At the DFT (LDA) level, a phosphorus-on-nitrogen substitution (site 4 of 4) in ZrTi₂N₃ (P3̄m1) (1/24 substitution) shows a mean density of states in a window of roughly ±0.4 eV centred on E_F of 0.392 states/eV per atom. According to r2SCAN+rVV10, a silver-on-vanadium substitution in A15 V₃Pd (1/24 substitution) has a mean density of states in a window of roughly ±0.4 eV centred on E_F of 1.139 states/eV per atom. According to DFT-HSE06, a neutral germanium vacancy in Ti₃Ni₃Ge₂Si (P6̄2m) (periodic cell with 27 atoms) has a mean density of states in a window of roughly ±0.4 eV centred on E_F of 0.498 states/eV per atom. According to DFT-HSE06, Pd₂AuGa₂ (P4/mbm) has a mean density of states in a window of roughly ±0.4 eV centred on E_F of 0.239 states/eV per atom. At the DFT (LDA) level, a scandium-on-titanium substitution in Hf₄TiC₅ (I4/m) (1/4 substitution) shows a mean density of states in a window of roughly ±0.4 eV centred on E_F of 0.167 states/eV per atom. At the HSE12 level, Nb₂MoGa₂ (P4/mbm) shows a mean density of states in a window of roughly ±0.4 eV centred on E_F of 0.281 states/eV per atom. At the DFT-HSE06 level, a neutral silver vacancy in Sc₄Pt₂PdAg (R3̄m) (periodic cell with 32 atoms) shows a mean density of states in a window of roughly ±0.4 eV centred on E_F of 0.506 states/eV per atom. According to DFT-r2SCAN, a germanium-on-tin substitution (site 1 of 3) in Zn₃Al₂Sn₃N₈ (Pm) (1/6 substitution) has a mean density of states in a window of roughly ±0.4 eV centred on E_F of 0.108 states/eV per atom. At the rMS-RPBEl level, a cadmium-on-aluminum substitution in La₄AlSn₃ (Pmm2) (1/4 substitution) shows a mean density of states in a window of roughly ±0.4 eV centred on E_F of 0.855 states/eV per atom. According to GAM, Fe3Co2Pt3Ni4 (Pmm2) has a mean density of states in a window of roughly ±0.4 eV centred on E_F of 0.775 states/eV per atom, a spin polarization P close to the Fermi level of -62.13 % and a highest spin moment of any atom of 3.215 μ_B. At the DFT-r2SCAN level, a neutral palladium vacancy (site 4 of 5) in VCrPd₁₄ (P4/mmm) (periodic cell with 32 atoms) shows a mean density of states in a window of roughly ±0.4 eV centred on E_F of 1.145 states/eV per atom, a spin polarization P close to the Fermi level of 30.83 % and a highest spin moment of any atom of 3.335 μ_B. At the TM level, Nb₂Pt₉Au (P4/mmm) shows a mean density of states in a window of roughly ±0.4 eV centred on E_F of 0.500 states/eV per atom. At the DFT (LDA) level, an aluminum-on-tin substitution in MoReSn₂S₈ (P6̄m2) (with 25% aluminum) shows a mean density of states in a window of roughly ±0.4 eV centred on E_F of 0.333 states/eV per atom. According to DFT-PBEsol, BaIn₄Sb₂ (C2/m) has a mean density of states in a window of roughly ±0.4 eV centred on E_F of 0.344 states/eV per atom. At the DFT-r2SCAN level, a cadmium-on-indium substitution in Ba₅Pt₂In (Fmmm) (1/4 substitution) shows a mean density of states in a window of roughly ±0.4 eV centred on E_F of 0.738 states/eV per atom. According to DFT-r2SCAN, a tin-on-aluminum substitution (next to 3 Ag, 6 Al and 3 Cu) in Ag₂CuAl₄ (R3m) (1/16 substitution) has a mean density of states in a window of roughly ±0.4 eV centred on E_F of 0.315 states/eV per atom. According to DFT-r2SCAN, O substituting for N (site 2 of 3) in Ti7C2N5 (R-3m) (20% O) has a mean density of states in a window of roughly ±0.4 eV centred on E_F of 0.426 states/eV per atom. At the DFT-r2SCAN level, a neutral nickel vacancy (site 1 of 3) in NbNi₇ (P6̄m2) (periodic cell with 24 atoms) (remark: doubtful: the average over energy may be far from the value at the Fermi level itself, and can even change the other way) shows a mean density of states in a window of roughly ±0.4 eV centred on E_F of 1.359 states/eV per atom. According to r2SCAN-L, Ta₃Sn (Pm3̄n) has a mean density of states in a window of roughly ±0.4 eV centred on E_F of 0.995 states/eV per atom. At the DFT-r2SCAN level, the (100) surface plane of NaOsO₃ (Pnma) (10.7 Å thin film) shows a mean density of states in a window of roughly ±0.4 eV centred on E_F of 0.377 states/eV per atom. According to DFT-HSE06, a lithium-on-zinc substitution (next to 1 Ge and 4 Zn) in Sr₂Zn₅Ge₃ (Cmm2) (1/15 substitution) has a mean density of states in a window of roughly ±0.4 eV centred on E_F of 0.216 states/eV per atom. According to DFT-HSE06, Mg6IrZn (I4/mmm) has a mean density of states in a window of roughly ±0.4 eV centred on E_F of 0.256 states/eV per atom. At the DFT-r2SCAN level, a neutral antimony antisite on the gallium site in Ni₅Ga₂Sb (I4/mmm) (periodic cell with 32 atoms) shows a mean density of states in a window of roughly ±0.4 eV centred on E_F of 0.508 states/eV per atom. At the DFT-r2SCAN level, a neutral niobium antisite on the copper site in NbIrCu₄ (F4̄3m) (periodic cell with 24 atoms) shows a mean density of states in a window of roughly ±0.4 eV centred on E_F of 0.478 states/eV per atom.